Formula & Symmetry & System & Functional & Remark & Result & experimental value \\
\hline
NdNi2Ge2 & I4/mmm & - & PBEsol+SOC & - & computed band gap 0.00 eV & - \\
Hf3N2 & R-3c & (10-11) surface, 4.6 Å film & GGA-PBEsol & - & density of states within about 0.2 eV of the Fermi level 0.547 states/eV per atom & - \\
IrIn$_{2}$O$_{6}$(001) surface & Pnnm, orthorhombic & 8.7 Å film & optB88-vdW & doubtful: it includes the strain energy of another functional's geometry & surface energy 1.45 J/m2 & - \\
Fe$_{3}$Ni & Pm$\bar{3}$n, cubic & - & PBEsol+SOC & - & density of states within about 0.4 eV of the Fermi level 0.994 states/eV per atom; largest spin moment on one atom 2.599 μB; largest orbital moment on one atom, in size 0.066 μB & - \\
WPt$_{5}$Cu$_{4}$(110) surface & P4/mmm, tetragonal & 5.9 Å film & vdW-DF & doubtful: it includes the strain energy of another functional's geometry & surface energy 1.86 J/m2 & - \\
Pd$_{2}$Si & P4/nmm, tetragonal & $\mathrm{Ge_{Si}}$, 1 in 8 & LAK & doubtful: it includes the strain energy of another functional's geometry & substitution energy 0.32 eV & - \\
Ni$_{5}$Cu(110) surface & P4/mmm, tetragonal & 5.2 Å film & r²SCAN & - & computed band gap 0.00 eV & - \\
LiBaP(11$\bar{2}$0) surface & P6$_{3}$/mmc, hexagonal & 11.2 Å film & r²SCAN & - & surface energy 0.81 J/m2 & - \\
SnPt3S8 & - & neutral Sn-on-Pt antisite (site 1 of 2) in a sheet, 36-atom cell & HSE & - & computed widest gap near the Fermi level 2.477 eV; computed gap between filled and empty levels 2.477 eV & - \\
Nb$_{2}$O$_{3}$(001) surface & C2/c, monoclinic & 9.2 Å film & r²SCAN & - & mean distance to the nearest neighbour 2.007 Å; distance between the film's outermost nuclei 8.059 Å; shortest distance between two atoms 1.871 Å & - \\
BaInAlTe$_{4}$(101) surface & P4/nbm, tetragonal & 8.1 Å film & HSE & - & surface energy 0.41 J/m2 & - \\
Al(001) surface & Fm$\bar{3}$m, cubic & 8.0 Å film & DFT-LDA & - & surface energy 1.10 J/m2 & Al (Fm-3m): mean surface energy 1.08 J/m² (solid at melting point) \\
NbW$_{2}$Mo$_{4}$(110) surface & Fmmm, orthorhombic & 6.4 Å film & GGA-PBEsol & - & work function 4.19 eV & - \\
CoPt$_{4}$Ni$_{3}$ & C2/m, monoclinic & - & HSE & - & density of states within about 0.4 eV of the Fermi level 0.305 states/eV per atom; spin polarisation near the Fermi level -9.18 %; largest spin moment on one atom 2.228 μB & - \\
Pd$_{6}$CuZn$_{2}$ & Fmmm, orthorhombic & neutral $\mathrm{Va_{Zn}}$, 27-atom cell & GGA-PBEsol & - & density of states within about 0.4 eV of the Fermi level 0.801 states/eV per atom & - \\
Cr$_{4}$MoWS$_{4}$Se$_{8}$ & Cm, monoclinic & - & rVV10 & doubtful & formation energy -0.57 eV/atom & - \\
perovskite SrSnO$_{3}$ & Pnma, orthorhombic & $\mathrm{S_{O}}$ (5-fold site), 1 in 24 & SevenNet-0+D3(BJ) (machine-learned potential) & - & substitution energy 3.39 eV & - \\
BaRh$_{2}$In$_{9}$ & P6/mmm, hexagonal & $\mathrm{Ag_{Rh}}$, 1 in 4 & DFT-LDA & doubtful: it includes the strain energy of another functional's geometry & substitution energy 1.94 eV & - \\
Sc$_{2}$SnN(11$\bar{2}$0) surface & R$\bar{3}$m, rhombohedral & 9.8 Å film & r2SCAN+D3(BJ) & - & computed band gap 0.00 eV & - \\
Au2SnBi & Pmmn & (100) surface, 4.4 Å film & HSE & - & computed band gap 0.00 eV & - \\
In2Ga3PSb4 & Cm & neutral Ga vacancy (next to 3 P and 1 Sb), 30-atom cell & GGA-PBEsol & - & computed gap between filled and empty levels 0.000 eV & - \\
CuSO3 & C2/m & neutral Cu interstitial, 30-atom cell & HSE06+D3(BJ) & doubtful: the run may have ended in a false, metastable or unconverged electronic or spin state & computed widest gap near the Fermi level 1.790 eV; computed gap between filled and empty levels 0.000 eV; net spin moment of the cell 0.001 μB; largest spin moment on one atom 0.657 μB & - \\
RhZnSn(110) surface & F$\bar{4}$3m, cubic & 6.4 Å film & HISS & doubtful: it includes the strain energy of another functional's geometry & surface energy 1.17 J/m2 & - \\
Sc$_{2}$ZnAl$_{3}$(10$\bar{1}$0) surface & P6$_{3}$/mmc, hexagonal & 4.6 Å film & GGA-PBEsol & - & computed band gap 0.00 eV & - \\